Simulation summary

compound, system, theory, remark, net areal density of Ru atoms added per cycle at 200 °C [atoms/nm²]
"RuF₅ + NH₃ + H₂ thermal ALD of Ru on an Ru(0001) substrate, reactants dosed in the order listed", "doses: 10 Pa for 2 s then 100 Pa for 10 s then 100 Pa for 10 s, with 5 s purges", a mean-field microkinetic model on optB88-vdW//rev-vdW-DF2 (worse than guessing on published processes), "this model missed its lab check; self-limited growth; the outcome rests on a by-product's vapour pressure, which is very unsure", 1.6